orthorhombic AgMg2AlSe4 (silver magnesium aluminum selenide) (Pmn21, #31); G0W0 from r2SCAN (with r2SCAN's spin-orbit coupling added); smallest direct bandgap in single-shot GW (G₀W₀) with spin–orbit effects 3.56 eV; theoretical ΔE_g (direct minus fundamental, SOC-corrected G0W0) 0.00 eV
monoclinic As1 Be1 Ge1 P1 (Cc, #9); G0W0 from r2SCAN (with r2SCAN's spin-orbit coupling added); smallest direct bandgap in single-shot GW (G₀W₀) with spin–orbit effects 1.88 eV; theoretical ΔE_g (direct minus fundamental, SOC-corrected G0W0) 0.34 eV
tetragonal Cl1 Sb5 Sr8 (I-4, #82); G0W0 from r2SCAN (with r2SCAN's spin-orbit coupling added); smallest direct bandgap in single-shot GW (G₀W₀) with spin–orbit effects 1.73 eV; theoretical ΔE_g (direct minus fundamental, SOC-corrected G0W0) 0.00 eV
tetragonal MgGa2Te4 (magnesium gallium telluride) (I-4, #82); G0W0 from r2SCAN (with r2SCAN's spin-orbit coupling added); smallest direct bandgap in single-shot GW (G₀W₀) with spin–orbit effects 2.52 eV; theoretical ΔE_g (direct minus fundamental, SOC-corrected G0W0) 0.20 eV
rhombohedral Ba2LuBiO6 (barium lutetium bismuth oxide) (R-3, #148); G0W0 from r2SCAN (with r2SCAN's spin-orbit coupling added); smallest direct bandgap in single-shot GW (G₀W₀) with spin–orbit effects 3.79 eV; theoretical ΔE_g (direct minus fundamental, SOC-corrected G0W0) 0.26 eV
Cd3ZnTe4 (P-43m); G0W0 from r2SCAN (with r2SCAN's spin-orbit coupling added); smallest direct bandgap in single-shot GW (G₀W₀) with spin–orbit effects 1.63 eV; theoretical ΔE_g (direct minus fundamental, SOC-corrected G0W0) 0.00 eV
cubic Zn3BeTe4 (zinc beryllium telluride) (P-43m, #215); G0W0 from r2SCAN (with r2SCAN's spin-orbit coupling added); smallest direct bandgap in single-shot GW (G₀W₀) with spin–orbit effects 2.88 eV; theoretical ΔE_g (direct minus fundamental, SOC-corrected G0W0) 0.00 eV
MoSCl (F-43m); G0W0 from r2SCAN (with r2SCAN's spin-orbit coupling added); smallest direct bandgap in single-shot GW (G₀W₀) with spin–orbit effects 1.78 eV; theoretical ΔE_g (direct minus fundamental, SOC-corrected G0W0) 0.00 eV
tetragonal Ba2HfS4 (barium hafnium sulfide) (I4/mmm, #139); G0W0 from r2SCAN (with r2SCAN's spin-orbit coupling added); smallest direct bandgap in single-shot GW (G₀W₀) with spin–orbit effects 2.20 eV; theoretical ΔE_g (direct minus fundamental, SOC-corrected G0W0) 0.12 eV
monoclinic Mg6 S1 Se5 (C2/m, #12); G0W0 from r2SCAN (with r2SCAN's spin-orbit coupling added); smallest direct bandgap in single-shot GW (G₀W₀) with spin–orbit effects 3.80 eV; theoretical ΔE_g (direct minus fundamental, SOC-corrected G0W0) 0.27 eV
monoclinic Ba2 Ge1 Sb2 (P21/c, #14); G0W0 from r2SCAN (with r2SCAN's spin-orbit coupling added); smallest direct bandgap in single-shot GW (G₀W₀) with spin–orbit effects 1.03 eV; theoretical ΔE_g (direct minus fundamental, SOC-corrected G0W0) 0.24 eV
trigonal HfZr2Se6 (hafnium zirconium selenide) (P-3m1, #164); G0W0 from r2SCAN (with r2SCAN's spin-orbit coupling added); smallest direct bandgap in single-shot GW (G₀W₀) with spin–orbit effects 1.89 eV; theoretical ΔE_g (direct minus fundamental, SOC-corrected G0W0) 0.76 eV